First-principles data

Crystal	Symmetry	Case	Method	Result	observed
TaNbC2	R-3m	at 3 GPa	PBEsol	lowest ω_opt(Γ) (< 0 if imaginary) 112.7 cm-1	-
PbSi2Ge3	I-4m2	on the lattice of SnSi2Ge3	PBEsol	lowest ω_opt(Γ) (< 0 if imaginary) 36.78 cm-1	-
Cd6ZnS7	Cm	-	PET-OMAD-S (machine-learned potential)	lowest ω_opt(Γ) (< 0 if imaginary) 40.55 cm-1	-
PbCa3O4	C2/m	-	MACE-MPA-0 (machine-learned potential)	lowest ω_opt(Γ) (< 0 if imaginary) 59.43 cm-1	-
MgCd2Zn2Te5	R3m	-	MACE-MPA-0 (machine-learned potential)	lowest ω_opt(Γ) (< 0 if imaginary) 21.41 cm-1	-
LaYScAlO6	I-4	-	SevenNet-l3i5 (machine-learned potential)	lowest ω_opt(Γ) (< 0 if imaginary) -173.9 cm-1	-
Pb2ZrTiO6	Pmm2	-	r2SCAN	lowest ω_opt(Γ) (< 0 if imaginary) 30.15 cm-1	-
RbScTiO4	I4mm	-	PBEsol	lowest ω_opt(Γ) (< 0 if imaginary) -243.8 cm-1; average high-frequency dielectric constant 4.461	-
AlHf2TaO8	I-4	-	MACE-MPA-0 (machine-learned potential)	lowest ω_opt(Γ) (< 0 if imaginary) 59.98 cm-1	-
MgZnO2	R3m	-1.2% uniaxial strain along [11-20]	PBE	lowest ω_opt(Γ) (< 0 if imaginary) 115.9 cm-1; average high-frequency dielectric constant 3.821	-
Li4Zr2SiGeO10	P-4m2	-	MACE-MPA-0 (machine-learned potential)	lowest ω_opt(Γ) (< 0 if imaginary) -176.6 cm-1	-
Fe7Ni	Cmmm	-	EAM (force field)	lowest ω_opt(Γ) (< 0 if imaginary) 112.7 cm-1	-
ScAlN2	P4/mmm	-	PBEsol	lowest ω_opt(Γ) (< 0 if imaginary) 193.0 cm-1	-
HfTa3C4	Pm-3m	at 5 GPa	PBE	lowest ω_opt(Γ) (< 0 if imaginary) 151.2 cm-1	-
WMoS2Se2	-	2D sheet, +3.2% uniaxial strain along a shortest lattice vector	PBE	lowest ω_opt(Γ) (< 0 if imaginary) 112.9 cm-1	-
CuAlSe2	R-3m	-	PBEsol	lowest ω_opt(Γ) (< 0 if imaginary) 74.34 cm-1; average high-frequency dielectric constant 7.919; polarization-averaged long-wavelength refractive index 2.814	CuAlSe2 (chalcopyrite, I-42d): electronic permittivity = 6.3 (from refractive index squared), refractive index = 2.6
alpha-Ti	-	+0.5% biaxial strain in the (0001) plane	r2SCAN	lowest ω_opt(Γ) (< 0 if imaginary) 149.1 cm-1	-
BaCa2Bi2	P-3m1	-	PET-OMat-S (machine-learned potential)	lowest ω_opt(Γ) (< 0 if imaginary) 50.86 cm-1	-
CoPt2NiSi4	Pm	-	SevenNet-0 (machine-learned potential)	lowest ω_opt(Γ) (< 0 if imaginary) 65.21 cm-1	-
K2PdCl4	P4/mmm	+1.5% biaxial strain in the (001) plane	rev-vdW-DF2	lowest ω_opt(Γ) (< 0 if imaginary) 80.81 cm-1	-
AlB2-type TiB2	P6/mmm	-3% biaxial strain in the (11-20) plane, other dimensions held	r2SCAN	lowest ω_opt(Γ) (< 0 if imaginary) 547.5 cm-1	-
HfSSe	P3m1	-1.5% uniaxial strain along [1-100]	PET-OMAD-S+D3(BJ) (machine-learned potential)	lowest ω_opt(Γ) (< 0 if imaginary) 114.3 cm-1	-
ThRu2Ge2	I4/mmm	-0.8% uniaxial strain along [110]	PET-OMat-S (machine-learned potential)	lowest ω_opt(Γ) (< 0 if imaginary) 82.25 cm-1	-
hexagonal close-packed Ru	-	+1% biaxial strain in the (0001) plane, other dimensions held	optB88-vdW	lowest ω_opt(Γ) (< 0 if imaginary) 182.5 cm-1	-